Calculated properties

monoclinic TaMnLaCaO6 (Pc)
functional: r²SCAN
formation energy: -3.2 eV per atom

hexagonal InTi2N (P6_3/mmc), spin-orbit: if heavy
functional: r²SCAN
resistivity at 300 K of a square wire 8 nm wide in r2SCAN, with any correction for spin-orbit coupling: 54.0 μΩ cm
product of density and phonon-limited resistivity at 300 K: 220.1 μΩ cm g/cm³

rhombohedral ScAlB2O6 (R-3)
functional: Boltzmann equation in r²SCAN
share of the lattice thermal conductivity that is tunnelling between modes at 300 K by the Boltzmann equation in r2SCAN: 1.79 %
ratio of the best direction's lattice thermal conductivity to the worst's at 300 K by the Boltzmann equation in r2SCAN: 1.15
lattice thermal conductivity in its worst direction at 300 K by the Boltzmann equation in r2SCAN: 19.77 W/(m K)
mean width of the phonons, as a share of their frequency, at 300 K by the Boltzmann equation in r2SCAN: 0.84 %
mean lattice thermal conductivity in r2SCAN at 300 K: 21.8 W/(m K)

orthorhombic Al2Zn3Sr3 (Cmcm)
functional: r²SCAN
volume: 26 Å³ per atom

tetragonal MnMoNb4 (P4/mmm), double counting: fixed, bands: r2scan, kelvin: 600
functional: r²SCAN+DMFT at 600 K with a fixed double counting
resistivity's change with a tenth of the assumed scattering rate: 87 %

DyTiFe5Co6 (Imm2)
functional: r²SCAN+DMFT at 600 K with a fixed double counting, paramagnetic, with an assumed rate for phonons
resistivity at 600 K by DMFT: 91 μΩ cm

monoclinic In2Ag2TeS3 (C2)
functional: r²SCAN
formation energy: -0.5 eV per atom

rhombohedral In4Hf2C5 (R-3m)
functional: r²SCAN
density: 8.76 g/cm³
energy above competing phases: 710 meV/atom
cohesive energy: 5.18 eV/atom
states at Fermi level: 0.14 per eV per atom

orthorhombic perovskite cadmium hafnate
functional: r²SCAN
formation energy: -2.8 eV per atom

rhombohedral HgMgTeSe (R3m)
functional: perturbation theory (r²SCAN)
electronic permittivity, as AMSET was given it: 7.7

rhombohedral CrLi4Cl6F (R3)
functional: r²SCAN+U
density: 2.09 g/cm³
energy above competing phases: 46 meV/atom

Mg2CdSe3 (Cc), (101) surface
functional: r²SCAN
surface energy: 0.5 J/m²

Na2Sb4O7 (C2/c)
functional: r²SCANh, of the electrons alone, at long wavelengths
birefringence: 0.159
refractive index: 1.897

trigonal In2Ca2SeS4 (P-3m1)
functional: rev-vdW-DF2
density: 3.70 g/cm³
energy above competing phases: 56 meV/atom

orthorhombic PtHf2N (Cmcm)
functional: r²SCAN
formation energy: -1.5 eV per atom

rhombohedral Hg4SeS3 (R3m)
functional: Boltzmann equation in the hybrid HSE06
share of the lattice thermal conductivity that is tunnelling between modes at 300 K by the Boltzmann equation in HSE06: 12.00 %
mean width of the phonons, as a share of their frequency, in HSE06 at 300 K: 6.8 %

orthorhombic Ga3ZnON3 (Pmn2_1), (120) surface plane
functional: r²SCAN
surface energy: 1.7 J/m²

NiRh2Se4 (C2/m), (40-1) surface
functional: r²SCAN+rVV10
work function: 5.2 eV

monoclinic AlGe3C3N (Pm), (010) surface plane
functional: r²SCAN
surface energy: 2.5 J/m²

orthorhombic NH4MnF3
functional: r²SCAN+U
largest atomic moment: 4.25 μB
magnetisation: 0.00 T
lead of parallel spins over the best other order: -26 meV per magnetic atom

HfSnO4 (Cmmm)
functional: r²SCAN
formation energy: -2.8 eV per atom

Ba3Ga3TaSi2O14 (P321), (02-21) surface
functional: r²SCAN
surface energy: 1.1 J/m²

rhombohedral Sr6MgSnB6O18 (R-3), (3-2-12) surface plane
functional: r²SCAN
ionization potential: 5.8 eV

SrCaTl (Pnma)
functional: r²SCAN
bulk modulus: 25 GPa